Simulation summary

In$_2$ZnN (space group Cmcm), +3% [100] uniaxial strain by MACE-MPA-0 (machine-learned potential) -> strain energy per atom 1.843 meV/atom, axial stress under uniaxial loading (tensile positive) 1.037 GPa
Mg$_5$Zr$_3$ (space group I4/mmm), biaxially strained by -4.5% in the (001) plane by EAM (force field) -> strain energy per atom 42.56 meV/atom, average in-plane stress (tensile positive) -7.855 GPa
Ba2WO5 (space group Pnma), +1.5% biaxial strain in the (001) plane, other dimensions held by PET-OMAD-S (machine-learned potential) -> strain energy per atom 3.818 meV/atom, average in-plane stress (tensile positive) 2.581 GPa
CaPdP (space group P6$_3$/mmc), biaxially strained by -2% in the (10$\bar{1}$0) plane by PET-OMat-S (machine-learned potential) -> strain energy per atom 4.410 meV/atom, average in-plane stress (tensile positive) -1.770 GPa
Nb$_6$MnMg (space group Pm$\bar{3}$), -0.8% [111] uniaxial strain by DFT-PBEsol -> strain energy per atom 0.334 meV/atom, axial stress under uniaxial loading (tensile positive) -0.814 GPa
Y$_3$ScO$_6$ (space group R3), -1.6% [0001] uniaxial strain by PET-OMAD-S (machine-learned potential) -> strain energy per atom 1.430 meV/atom, axial stress under uniaxial loading (tensile positive) -2.125 GPa
Mg$_2$SiS$_4$ (space group P$\bar{3}$m1), +1% [11$\bar{2}$0] uniaxial strain by PET-OMat-S+D3(BJ) (machine-learned potential) -> strain energy per atom 0.351 meV/atom, axial stress under uniaxial loading (tensile positive) 0.584 GPa
HfTiNi$_2$Si$_2$ (space group R3m), biaxially strained by -1% in the (0001) plane by MACE-MPA-0+D3(BJ) (machine-learned potential) -> strain energy per atom 2.839 meV/atom, average in-plane stress (tensile positive) -3.112 GPa
TiCu$_2$ (space group Cmcm), +1.5% [001] uniaxial strain by EAM (force field) (remark: doubtful: it relaxed to a cell whose proportions differ from the given one's by over 8%) -> strain energy per atom 1.059 meV/atom, axial stress under uniaxial loading (tensile positive) 1.696 GPa
Mo$_{15}$Co (space group Pm$\bar{3}$m), -0.75% [111] uniaxial strain by SevenNet-0 (machine-learned potential) -> strain energy per atom 0.063 meV/atom, axial stress under uniaxial loading (tensile positive) -0.183 GPa
InAl$_4$N$_2$P$_3$ (space group R3m), biaxially strained by +2% in the (0001) plane by optPBE-vdW -> strain energy per atom 8.280 meV/atom, average in-plane stress (tensile positive) 3.716 GPa
Ba$_6$Se$_4$S (space group C2/m), biaxially strained by -1% in the (100) plane by DFT (r2SCAN) -> strain energy per atom 1.569 meV/atom, average in-plane stress (tensile positive) -0.581 GPa
NbTe4 (space group P4/mcc), +2.25% uniaxial strain along [001], other dimensions held by TM -> strain energy per atom 3.860 meV/atom, axial stress under uniaxial loading (tensile positive) 2.043 GPa
Sc3VRu4 (space group R-3m), +1.5% biaxial strain in the (0001) plane by PET-OMat-S (machine-learned potential) -> strain energy per atom 4.582 meV/atom, average in-plane stress (tensile positive) 3.090 GPa
α-Ga2O3 (space group R-3c), -2.4% biaxial strain in the (10-10) plane by GFN1-xTB (tight binding) -> strain energy per atom 7.622 meV/atom, average in-plane stress (tensile positive) -5.018 GPa
Sr$_4$Au$_3$Sb (space group I4/mmm), biaxially strained by +1% in the (001) plane by PET-OMAD-S (machine-learned potential) -> strain energy per atom 1.362 meV/atom, average in-plane stress (tensile positive) 0.782 GPa
Mn$_2$CoIn (space group F$\bar{4}$3m), biaxially strained by -1.2% in the (001) plane by PET-OMat-S (machine-learned potential) -> strain energy per atom 0.182 meV/atom, average in-plane stress (tensile positive) -0.077 GPa
Cd$_2$Zn$_3$STe$_4$ (space group R3m), under +2.25% shear between [1$\bar{1}$00] and [11$\bar{2}$0] by DFT-PBEsol -> strain energy per atom 0.856 meV/atom, shear stress component 0.423 GPa
MgTaCo$_4$Ga$_2$ (space group P4/mmm), +0.75% [110] uniaxial strain by SevenNet-0 (machine-learned potential) -> strain energy per atom 0.138 meV/atom, axial stress under uniaxial loading (tensile positive) 0.443 GPa
PtAuAg$_2$ (space group R$\bar{3}$m), -1.2% [0001] uniaxial strain by DFT (r2SCAN) (remark: doubtful) -> strain energy per atom 1.219 meV/atom
Ga$_2$S$_2$Te (space group I4$_1$md), +1% [100] uniaxial strain by DFT (r2SCAN) -> strain energy per atom 0.421 meV/atom, axial stress under uniaxial loading (tensile positive) 0.599 GPa
PbSnMgTe3 (space group Imm2), +1% biaxial strain in the (100) plane by DFT-PBEsol -> strain energy per atom 1.600 meV/atom, average in-plane stress (tensile positive) 0.842 GPa
SrCu$_2$Se$_4$ (space group I4$_1$/a), biaxially strained by +1.2% in the (001) plane by DFT (r2SCAN) -> strain energy per atom 1.171 meV/atom, average in-plane stress (tensile positive) 0.694 GPa
Hf5C4O (space group R-3m), -2% uniaxial strain along [11-20] by PET-MAD-S 1.6 (machine-learned potential) -> strain energy per atom 5.753 meV/atom, axial stress under uniaxial loading (tensile positive) -7.380 GPa
tetragonal Cu$_2$CdGeSe$_4$, +1.2% [110] uniaxial strain by DFT-PBEsol -> strain energy per atom 0.612 meV/atom, axial stress under uniaxial loading (tensile positive) 0.832 GPa
Hg$_3$Zn$_5$S$_5$Se$_3$ (space group P3m1), +1% (0001) biaxial strain, out-of-plane dimension fixed by MACE-MPA-0 (machine-learned potential) -> strain energy per atom 1.700 meV/atom, average in-plane stress (tensile positive) 1.114 GPa
NdPd₂Sn₂ (space group No. 139), [100] axis strained uniaxially by -3% by MACE-MPA-0 (machine-learned potential) -> strain energy per atom 1.833 meV/atom, axial stress under uniaxial loading (tensile positive) -0.765 GPa
TiMo$_2$TaSi$_4$ (space group Pmm2), biaxially strained by +2.4% in the (100) plane by DFT (r2SCAN) (remark: doubtful) -> strain energy per atom 14.52 meV/atom
Rb$_3$Cs$_3$Cd$_6$AsP$_5$ (space group P31m), -2.25% uniaxial deformation along [1$\bar{1}$00], cell otherwise fixed by DFT-PBEsol -> strain energy per atom 4.437 meV/atom, axial stress under uniaxial loading (tensile positive) -2.071 GPa
W$_2$Mo$_2$SeTe$_7$ (space group Cm), biaxially strained by +1% in the (100) plane by r2SCAN+rVV10 -> strain energy per atom 2.398 meV/atom, average in-plane stress (tensile positive) 1.579 GPa
CaCoS2O8 (space group C2/m), -1% uniaxial strain along [100] by MACE-MPA-0 (machine-learned potential) -> strain energy per atom 0.292 meV/atom, axial stress under uniaxial loading (tensile positive) -0.709 GPa
Mg$_3$HgZn$_4$Se$_8$ (space group P3m1), biaxially strained by -2% in the (0001) plane by DFT (r2SCAN) -> strain energy per atom 6.760 meV/atom, average in-plane stress (tensile positive) -2.191 GPa